{"compound": "slab model of the orthorhombic Pca21 HfO2 (001) surface (free-standing, 6 cation layers)", "system": "c polar, 52 Å² 1×2 cell, 2 × (OH⁻ on the P+ surface, H⁺ on the P− surface), 2 Sc replacing Hf in the outermost cation layer at P−, 1 oxygen vacancy per cell", "method": "r²SCAN on r²SCAN+rVV10 geometries", "remark": "not checked against measurements", "solution energy (taking up bixbyite Sc2O3 and giving off monoclinic HfO2) [eV per Sc]": -0.284}
{"compound": "Si0.5Ge0.5(100)(2×1) with two H per dimer (one on each atom)", "system": "etch step (*Si)2Ge(OH)2 + H2O(g) → (*Si)Ge(OH)3 + *SiH (H2O breaking the Ge-Si back bond; once the site has reacted with 1 H2O), cleavage of the 2.41 Å bond of the Ge initially coordinated by O at 1.79 and 1.80 Å and Si at 2.40 and 2.41 Å, cell area 1.22 nm²", "method": "RPBE//r²SCAN+rVV10", "remark": "r2SCAN+rVV10 missed its lab check on barriers; one random arrangement of the alloy", "activation energy from the adsorbed state [eV]": 1.68, "barrier height relative to the separated reactants [eV]": 1.48, "Ea,rev [eV]": 1.07}
{"compound": "surface step SiCl(ads) → Cl(ads) + Si(ads) on NbSi2(10-12) with Si termination", "method": "harmonic transition-state theory on RPBE//rev-vdW-DF2", "lg(k_fwd/s⁻¹) at 200 °C": 3.8, "lg(k_fwd/s⁻¹) at 300 °C": 5.3, "lg(k_fwd/s⁻¹) at 400 °C": 6.4, "log10 of the reverse rate constant in s⁻¹ at 300 °C, per site at unit coverages": 5.8}
{"compound": "Si28B6P4O75 model of BPSG with three B and two P for every 14 Si", "system": "one NH3 molecule, at the bottleneck of one simulation cell, in a ring of 5 Si, 1 B, 1 P and 7 O atoms, centered 2.14 Å from the nearest atom of the unperturbed glass, shortest contact H–O 2.12 Å", "method": "r²SCAN+rVV10", "remark": "the glass is a bond-switching model; a lower path may be missing", "length of the jump through the saddle point [angstrom]": 2.9, "maximum net displacement of a glass atom in the jump over the barrier [angstrom]": 0.6, "single-hop migration barrier from the shallower site (coarser settings) [eV]": 0.84, "single-hop migration barrier from the deeper site (coarser settings) [eV]": 1.14}
{"compound": "hydroxylated α-cristobalite SiO2(101) (4.9 OH/nm², single silanols)", "system": "etch step (*O)3Hf(OH) + HF(g) → (*O)3HfF + H2O(g) (HF replacing OH; Hf in place of the reacting Si atom), simulation box with 1.63 nm² in-plane area", "method": "RPBE//r²SCAN+rVV10", "remark": "not checked against measurements; a lower adsorbed state, with the proton already passed, may exist", "adsorption energy E_ads before reaction (negative = exothermic) [eV]": -0.31}
{"compound": "tantalum arsenide (TaAs)", "space_group": "I4_1md, tetragonal", "system": "freestanding 0.45-nm-thick (112)-oriented thin film, asymmetric slab of 4 atomic layers, Ta-terminated top surface, T = 300 K, transport along [11-1]", "method": "PBEsol on rescaled r²SCAN geometries", "remark": "not checked against measurements; gapped, so only thermal carriers conduct and the value is very unsure", "width-normalized ballistic conductance [G₀/nm]": 0.199, "Sharvin conductance per unit area [×10¹⁵ S/m²]": 0.0345, "ratio of ballistic conductance per cross-sectional area to that of the bulk": 1.38, "σ/σ_bulk in the constant relaxation time approximation with τ = τ_bulk": 0.877}
{"compound": "bare Cu(111)", "system": "ordered monolayer of the phosphonic acid C4H11O3P (R-PO(OH)2 → RPO3* + H2, R = butyl), 4.55 molecules per nm², 1 per cell", "method": "rev-vdW-DF2", "remark": "this kind of calculation missed its lab check", "height of the monolayer's topmost atom above that of the uncoated surface, excluding hydrogen atoms [angstrom]": 7.0}
{"compound": "tetragonal SrTiO3", "space_group": "I4/mcm", "system": "vacancy of O next to a vacancy of Ti, charge -1, spin 1/2, on the O site with 4 Sr and 2 Ti at a mean 2.49 Å, about C1 symmetry, nucleus: Ti with 6 O at 1.85 to 2.08 Å, 3.94 Å from the atom with the most spin", "method": "PBEsol on HSE06 geometries", "remark": "this charge is never the stable one; some of the distortion may be the host's own", "isotropic part of the ⁴⁷Ti hyperfine tensor [MHz]": 1.00, "dipolar hyperfine constant T for ⁴⁷Ti (A∥ = a_iso + 2T) [MHz]": -0.15, "CQ(⁴⁷Ti) [MHz]": 7.21, "Voronoi atomic spin population ρ [electrons]": -0.006}
{"compound": "gas-phase dissociative ionization e⁻ + SnH2(vinyl) → SnH2 + C2H3⁺ + 2 e⁻", "method": "CCSD(T)//ωB97X-D3(BJ)", "remark": "not checked against measurements", "thermochemical threshold at 0 K [eV]": 10.68}
{"compound": "fluorine-passivated β-Ga2O3(010) with 11.6 fluorine atoms per nm²", "system": "reaction Ga* + NH3(g) → Ga(NH3)* at a top Ga atom (originally bonded to 3 F and 2 O), periodic surface cell, 1.37 nm² in area", "method": "ωB97M-V//r²SCAN+rVV10", "remark": "not checked against measurements; the surface is metastable, as it has a lower form", "energy of reaction for ligand uptake [eV]": -2.12}
{"compound": "electron-attachment-induced OH loss from gas-phase LaI2(OH) giving LaI2⁻", "method": "B2GP-PLYP-D3(BJ)//ωB97X-D3(BJ)", "remark": "not checked against measurements", "thermochemical threshold at 0 K [eV]": 3.85}
{"compound": "electron-impact fragmentation of PbCl4 gas into the cation PbCl3⁺ and the atomic anion Cl⁻", "method": "ωB97M-V//ωB97X-D3(BJ)", "remark": "not checked against measurements", "thermochemical threshold at 0 K [eV]": 8.23}